We ran r²SCAN on CoZnGa [Pmmm] and found that its spectral width of the hyperbolic regime is 0.00 eV and its avg. Im ε_inter for λ from 800 to 2500 nm is 49.

When Ca4La2As3O2 [I4/mmm] is calculated with r²SCAN, the spectral width of the hyperbolic regime is 0.39 eV and the avg. Im ε_inter for λ from 800 to 2500 nm is 1.5.

When WCrRh6 [P4/mmm] is calculated with r²SCAN, the spectral width of the hyperbolic regime is 0.00 eV and the avg. Im ε_inter for λ from 800 to 2500 nm is 58.

We ran r²SCAN on VH2 (vanadium dihydride) [I4/mmm] and found that its spectral width of the hyperbolic regime is 0.00 eV and its avg. Im ε_inter for λ from 800 to 2500 nm is 5.4.

We ran r²SCAN on Pd4Bi3 [I4/mmm] and found that its spectral width of the hyperbolic regime is 0.00 eV and its avg. Im ε_inter for λ from 800 to 2500 nm is 51.

When Ag2Ga3 [Fdd2] is calculated with r²SCAN, the spectral width of the hyperbolic regime is 0.00 eV and the avg. Im ε_inter for λ from 800 to 2500 nm is 78.

When Sc2TaRh3 [Cmmm] is calculated with r²SCAN, the spectral width of the hyperbolic regime is 0.00 eV and the avg. Im ε_inter for λ from 800 to 2500 nm is 30.

We ran r²SCAN on Yb2Pd3AuSi4 [P-4m2] and found that its spectral width of the hyperbolic regime is 0.00 eV and its avg. Im ε_inter for λ from 800 to 2500 nm is 38.

We ran r²SCAN on BaMg4In2 [R-3m] and found that its spectral width of the hyperbolic regime is 0.00 eV and its avg. Im ε_inter for λ from 800 to 2500 nm is 26.

We ran r²SCAN+rVV10 on Ni2PdSe6 [C2/m] and found that its spectral width of the hyperbolic regime is 0.00 eV and its avg. Im ε_inter for λ from 800 to 2500 nm is 39.

When Ca2MgRh4Sb3 [P-4m2] is calculated with r²SCAN, the spectral width of the hyperbolic regime is 0.00 eV and the avg. Im ε_inter for λ from 800 to 2500 nm is 33.

When Mg6Pd2Sn [Immm] is calculated with r²SCAN, the spectral width of the hyperbolic regime is 0.00 eV and the avg. Im ε_inter for λ from 800 to 2500 nm is 57.

When Sr2Au4ZnGa3 [P-4m2] is calculated with r²SCAN, the spectral width of the hyperbolic regime is 0.00 eV and the avg. Im ε_inter for λ from 800 to 2500 nm is 33.

We ran r²SCAN on CaCu6As4 [I4/mmm] and found that its spectral width of the hyperbolic regime is 0.00 eV and its avg. Im ε_inter for λ from 800 to 2500 nm is 20.

When Ca2In6Sn [P-3m1] is calculated with r²SCAN, the spectral width of the hyperbolic regime is 0.00 eV and the avg. Im ε_inter for λ from 800 to 2500 nm is 59.

When CaAu2Al3 [C2/m] is calculated with r²SCAN, the spectral width of the hyperbolic regime is 0.00 eV and the avg. Im ε_inter for λ from 800 to 2500 nm is 48.